2H-MoSe2:Tc (P63/mmc, [Tc] = 6.7×10²⁰ cm⁻³, 4.17% of Mo sites), bulk layered crystal, periodic neutral dopants, undoped r2SCAN+rVV10 lattice, site symmetry mm2, no SOC by TASK on r2SCAN+rVV10 geometries (remark: not checked against measurements; another form is close in energy, and other methods may prefer it) => theoretical gap between the doped cell's filled and empty bands (at the sampled k-points) 0.267 eV
monoclinic Ga2O3 (β phase, C2/m) with a substitutional Se density of 6.3×10²⁰/cm³ (1.11% of the O lattice sites), neutral dopants in periodic images, 3 Ga neighbours, 1 tetrahedral, cell of undoped host at r2SCAN, no SOC by TASK on r2SCAN geometries (remark: not checked against measurements; other states lie between the host-like edges) => theoretical gap between the doped cell's filled and empty bands (at the sampled k-points) 3.316 eV